SCAN0 predicts that BiSbTe<sub>2</sub>Se<sub>2</sub> [Cm] has a calculated band gap E<sub>g</sub> of 1.5 eV.